[r2SCAN meta-GGA] lithium bismuthate (R3c), Hf_Bi center, 1 in 8: substitution energy = -6.73 eV
[HSEsol] Mg3SSe2 (Immm), (100) surface, 9.5 Å film: calculated smallest direct gap = 1.851 eV
[OFR2] Al4 La1 Pd2 Si1 (P4/nmm), Sn_Si center, 1 in 4: density of states within about 0.4 eV of the Fermi level = 0.359 states/eV per atom
[HSE06 hybrid DFT] Pb4 S1 Se5 Sn4 Te2 (Fmm2) (remark: doubtful: it includes the strain energy of another functional's geometry): energy of mixing from Pb2Sn2S3Te and Pb2Sn2Se3Te in the Pmm2 structure = -2.164 meV/atom